Ca1 Mn2 O7 Sr2 [Cmcm]; r2SCAN; net spin moment: 0.00 μB/atom